- CdCN2 (R-3m): hybrid DFT (HSE06) calculated band gap 3.63 eV